Computed values

TiN (Fm-3m), Cd migration by the vacancy mechanism, on Ti's site, paired with a vacancy of Ti by PBEsol on r2SCAN geometries (remark: the same calculation in r2SCAN missed its lab check) -> diffusion activation energy at constant vacancy concentration 3.64 eV